The removal of one surface atom as PF3(g) on F-covered InP(110) at a coverage of 20.4 F atoms/nm², starting from the clean surface (1.47 nm² cell) was studied in RPBE//r2SCAN+rVV10 (remark: not checked against measurements; a rebuilt layer, which a real surface needn't reach; an upper bound), where its E_removal (easiest site found, any ligands from the surface) equals -0.58 eV.
Within DFT-r2SCAN, an In atom (bonded to 5 O; to 6 O without the defect; 2.65 Å from the defect) at an O vacancy (charge 0; the missing O was bonded to 3 In; nearest metals In at 1.5 Å, In at 1.9 Å, In at 2.7 Å, In at 2.8 Å and Zn at 2.9 Å) in amorphous oxide of In and Zn in the atomic ratio 5:1 (remark: such values missed their lab check, which had only other elements; a learned potential made the glass; the sign means little, as η is near 1) is found to have a ¹¹⁵In NMR quadrupolar coupling parameter C_Q of 250 MHz and an asymmetry η_Q of the quadrupole coupling tensor of 0.93.
Within HSE06 ΔSCF on r2SCAN+rVV10 geometries, a C atom (bonded to 3 H and N; C-N 1.49 Å) of intact adsorbed Ta(NMe2)5 on fluorinated (-111) surface of monoclinic HfO2 with 18.3 F atoms per nm² (coverage 0.76 per nm²) (remark: its lab check passed, but had no case like this; the surface is metastable, as it has a lower form; a bond of the surface opens) is found to have a binding energy E_b of the carbon 1s level with respect to the vacuum level of the surface without adsorbates (calibrated to one measured line) of 292.21 eV.
Within DFT-r2SCAN, interstitial O in amorphous In-Ga oxide (In:Ga = 1:2) (at a site where it rests at charge 0 as a peroxide ion, with O bonded to Ga at 1.95 Å, In at 2.25 Å, and O bonded to Ga at 1.97 Å, In at 2.30 Å, Fermi level at the conduction band minimum, against ½O2) (remark: a learned potential made the glass; not checked against measurements, and a related check on crystals missed; one site in one model) is found to have a defect formation energy E^f[X^q] for q = 0 of 0.71 eV.
Within DD-r2SCAN, the Li–Li complex (Li_i–Li_Zn) in wurtzite zinc(II) oxide (space group No. 186) (in its lowest form at each charge) (remark: not checked against measurements) is found to have a V_rel (q = 0) of 2.1 Å^3, a slope of the defect formation energy versus biaxial strain in the (001) plane (tensile positive) for charge state 0 of -20 meV/%, a strain derivative of the defect formation energy for uniaxial stress along [100] (tensile strain positive), charge state 0, minimum over defect orientations of -11 meV/% and a maximum ∂E_form/∂ε over orientations, uniaxial tension along [100] with lateral relaxation, charge state 0 of 6 meV/%.
Within r2SCAN+rVV10, substitutional Ru on a Ti site at the C54 TiSi2(001)/bilayer graphene coincidence interface (one solute atom per 0.59 nm², matched at 1:4 surface cells, rotated by 0.1°, graphene strained by -2.8% and -3.4%, with a the shortest axis and c the longest) (remark: not checked against measurements; an idealized interface, with no sites tried inside the graphene; the fracture surfaces are metastable) is found to have a surface segregation energy of a substitutional solute from bulk TiSi2 onto the TiSi2 fracture surface (< 0 when bound) of -0.56 eV.
An interstitial Pt atom (Pt_i) in alpha-aluminum oxide (space group No. 167) (net spin 1 μB at charge -1 and 0 μB at charge -2, in a metastable form at charge -1) was studied in DFT-r2SCAN (remark: one charge is never the lowest (negative U)), where its mass-weighted lattice relaxation ΔQ between the -1 and -2 charge states equals 5.53 amu^½ Å and its maximum displacement of any atom between the q = -1 and q = -2 geometries equals 0.75 angstrom.
Within r2SCAN on HSE06 geometries, the Zn–Hf complex (ZnGa–HfIn) in monoclinic IGZO (InGaZnO4) (space group No. 10) (Ga and Zn ordered in rows, charge +1, spin 1/2, on the In site with 6 O at a mean 2.19 Å, about Cs symmetry, nucleus: O with 3 Zn at 1.97 to 1.98 Å and 1 Ga at 1.99 Å, 2.65 Å from the atom with the most spin) is found to have a ¹⁷O nuclear quadrupole coupling e²Qq/h of -1.84 MHz and a net unpaired spin inside the atomic Voronoi polyhedron of 0.081 electrons.
substitutional Cl on the Si site at the Si-terminated CoSi2(111)/Ta-terminated WC-type TaN(0001) coincidence interface (one solute atom per 0.86 nm², matched at 7:12 surface cells, rotated by 10.9°, TaN strained by -2.2% and -2.2%) was studied in DFT-r2SCAN (remark: this method missed its lab check; an idealized interface, with no sites tried inside the TaN; the conductor would break within itself first), where its Rice-Wang change in work of separation per solute atom, solute on the TaN fracture surface (negative if embrittling) equals -3.69 eV and its change in interfacial work of separation ΔW_sep per area, solute on the TaN side after fracture equals -0.69 J/m².
Within B2GP-PLYP-D3(BJ)//ωB97X-D3(BJ), the gas-phase ion-pair formation e⁻ + TiCl4(py) → TiCl3(py)⁺ + Cl⁻ + e⁻ (py: pyridine) (remark: not checked against measurements) is found to have a 0 K thermochemical threshold energy of 6.39 eV.
Within PBEsol on HSE06 geometries, Fe on Ga's site next to interstitial H in beta-Ga2O3 (space group C2/m) (charge 0, spin 2, on the Ga site with 6 O at a mean 2.00 Å, about C1 symmetry, nucleus: Ga with 4 O at 1.81 to 1.86 Å, 3.38 Å from the atom with the most spin) is found to have a C_Q(⁶⁹Ga) of 16.3 MHz and a net unpaired spin inside the atomic Voronoi polyhedron of 0.007 electrons.
An interstitial Mg atom (Mg_i) in rutile germania (charge +2, no free-carrier scattering, 1e20 defects/cm³) was studied in HSE06 (partly with r2SCAN force constants) + T-matrix and Boltzmann transport (remark: the same calculation in r2SCAN missed its lab check on dopants that give free carriers; the defect's scattering is probably a little low), where its mean phonon scattering rate at 1.5 THz due solely to defect-induced IFC changes equals 3.8 ns⁻¹, its mean phonon scattering rate at 2 THz due solely to defect-induced IFC changes equals 14 ns⁻¹, its mean phonon scattering rate at 3 THz due solely to defect-induced IFC changes equals 92 ns⁻¹, its mean phonon scattering rate at 4 THz due solely to defect-induced IFC changes equals 230 ns⁻¹, its mean phonon scattering rate at 6 THz due solely to defect-induced IFC changes equals 140 ns⁻¹ and its mean phonon scattering rate at 8 THz due solely to defect-induced IFC changes equals 130 ns⁻¹.
Within RPBE on r2SCAN+rVV10 geometries, a (001)-oriented ferroelectric PbZr0.5Ti0.5O3 film (P4mm) sandwiched between short-circuited TiC(001) electrodes (17 cation planes thick, ending in (Zr,Ti)O2, ordered alloy, rock-salt TiC strained to fit the film, abrupt single-domain model) (remark: the same calculation in r2SCAN+rVV10 missed its lab check; the electrode is strained by up to 7.7%; carriers spilled into the film in r2SCAN+rVV10, so barriers and fields reflect a pinned band edge, not the interface; includes any change in the interface's bonding) is found to have a switching-induced shift of the electron injection barrier (P away from minus toward the electrode) of 1.14 eV.
Within DFT-r2SCAN, cleavage fracture on (010) planes in orthorhombic disilicon dinitride oxide (Si2N2O) (space group No. 36) (sinoite structure, axes c < b < a, cut between atomic planes 1.37 Å apart, with N outermost on both sides) is found to have an energy per unit area to pull the two half-crystals rigidly apart by 0.15 Å of 0.265 J/m², an energy per unit area to pull the two half-crystals rigidly apart by 0.3 Å of 0.866 J/m², an energy per unit area to pull the two half-crystals rigidly apart by 0.45 Å of 1.603 J/m², an energy per unit area to pull the two half-crystals rigidly apart by 0.6 Å of 2.360 J/m², an energy per unit area to pull the two half-crystals rigidly apart by 0.8 Å of 3.297 J/m² and an energy per unit area to pull the two half-crystals rigidly apart by 1.05 Å of 4.264 J/m².
The reaction Hf* + 4 F* + 3 SiCl4(g) → Hf vacancy + HfFCl3(g) + 3 SiFCl3(g) at a top Hf atom (originally bonded to 6 F; already out on the surface, 6.3 Å from its lattice site) on F-covered monoclinic HfO2(-111), 18.3 F atoms/nm² (in a rebuilt form of the surface, 1.31 nm² cell) was studied in RPBE//r2SCAN+rVV10 (remark: r2SCAN+rVV10 missed its lab check on which materials etch; the surface has many rebuilt forms, and lower ones may exist; the surface is metastable, as it has a lower form), where its ΔE_overall per atom removed equals 0.18 eV.
Ge on Al's site next to O on N's site in wurtzite AlN (space group P63mc) (charge -1, spin 1/2, about C1 symmetry, nucleus: N with 4 Al at 1.88 to 1.90 Å, 3.47 Å from the atom with the most spin) was studied in DFT-HSE06 (remark: this charge is never the stable one), where its ¹⁴N HFC principal value A_ii (lowest in magnitude) equals 16.2 MHz, its intermediate-magnitude principal value of the ¹⁴N hyperfine tensor equals 16.3 MHz, its ¹⁴N HFC tensor principal value of greatest magnitude equals 20.6 MHz and its core-polarization correction to the ¹⁴N Fermi-contact hyperfine coupling equals -1.05 MHz.
Within DFT-HSE06, a Mg-vacancy complex (VC–MgC) in cubic carbon (C) (space group No. 227) (charge -2, spin 1, about D3d symmetry, nucleus: C with 4 C at 1.53 to 1.55 Å, 2.43 Å from the atom with the most spin, mean of 6 alike) is found to have an isotropic ¹³C hyperfine coupling constant of 6.35 MHz, a ¹³C anisotropic hyperfine parameter b (A∥ = a + 2b) of 1.10 MHz, a net unpaired spin inside the atomic Voronoi polyhedron of 0.015 electrons, a s-projected spin magnetization within the atom's PAW sphere of 0.002 electrons and a PAW-sphere p spin population of the atom of 0.010 electrons.
The Ca–Al complex (CaGa–AlGa) in wurtzite gallium(III) nitride (charge 0, spin 1/2, about C1 symmetry, nucleus: Ga with 4 N at 1.92 to 1.98 Å, 1.98 Å from the atom with the most spin) was studied in r2SCAN on HSE06 geometries (remark: the isotropic part lacks core polarization; in a test radical the isotropic part was over 25% off the all-electron value), where its gallium-69 contact hyperfine constant equals -84.1 MHz and its anisotropic part (A∥ − a_iso)/2 of the ⁶⁹Ga hyperfine interaction equals -2.19 MHz.
Within rev-vdW-DF2, the CH3CH2CHC adsorbate on the Si termination of HfSi(210) (axis convention b < c < a) is found to have a shortest C–Si bond length between adsorbate and surface of 1.89 angstrom, a shortest C–Hf bond length between adsorbate and surface of 2.22 angstrom and a maximum C–C bond distance in the adsorbate of 1.52 angstrom.
the reaction Co(acac)2(g) + 3 HCHO(g) → Co(s) + 3 C2H2(g) + 7 CO(g) + 7 H2(g) (acac: acetylacetonate) was studied in rev-vdW-DF2 (remark: this method missed its lab check, putting depositions too far uphill), where its electronic energy of reaction equals 14.38 eV, its Gibbs free energy change at 200 °C for gaseous reactants and products each at 1 bar equals 3.62 eV, its Gibbs free energy change at 300 °C for gaseous reactants and products each at 1 bar equals 1.77 eV and its Gibbs free energy change at 400 °C for gaseous reactants and products each at 1 bar equals -0.08 eV.
Within HSE06 on r2SCAN+rVV10 geometries, wurtzite GaN with Li on 4.17% of the cation sites and P on 4.17% of the cation sites (stress-free, one quasi-random Ga44Li2P2N48 cell, uniform polarization reversal through the layered hexagonal structure) is found to have a calculated band gap (at the transition state) of 2.51 eV.
Within a mean-field microkinetic model on rev-vdW-DF2 (worse than guessing on published processes), thermal ALD of RuAl on Al/Ru-terminated RuAl(110) from Ru(Me-amd)2(CO)2, then Al(CH3)3 (doses: 10 Pa for 2 s then 100 Pa for 10 s, with 5 s purges, Me-amd: N,N'-dimethylacetamidinate) (remark: this model missed its lab check; the precursor already loosens a ligand as it lands; the model has no sink for the precursor's carbon, so any that stays limits growth; no growth of RuAl, with solid C favoured; that may be false, as this functional puts deposition too far uphill) is found to have a net number of Al atoms deposited per unit area per cycle at 100 °C of 0.00 atoms/nm² and a net number of Ru atoms deposited per unit area per cycle at 100 °C of 0.00 atoms/nm².
An O atom (bonded to 2 In and 1 Ga; to 3 In and 1 Ga without the defect; 3.04 Å from the defect) at an O vacancy holding one H (charge -1; as H on metal; the missing O was bonded to 2 In and 1 Ga; nearest metals Ga at 1.7 Å, In at 1.8 Å, In at 2.2 Å, Ga at 3.1 Å and Ga at 3.4 Å) in amorphous multicomponent oxide with In, Ga and Zn cations in a mole ratio of 3:2:1 was studied in DFT-r2SCAN (remark: not checked against measurements; a learned potential made the glass; it may ionize in a larger cell; metals trap two of the electrons, and in HSE06 such forms are almost never as stable as charge +1; without the cell's charged background, about 0.2 eV higher per unit of positive charge; with the core hole its sign may differ), where its initial-state O 1s core-level binding energy shift relative to the O average in the defect-free film equals -0.49 eV and its initial-state oxygen 1s core-electron binding energy minus that of the same atom without the defect equals -0.62 eV.
CH2CHNCH adsorbed on Al-terminated NiAl(100) was studied in RPBE//rev-vdW-DF2 (remark: the same calculation in rev-vdW-DF2 missed its lab check), where its formation energy relative to CH4(g), NH3(g) and H2(g) equals 3.80 eV.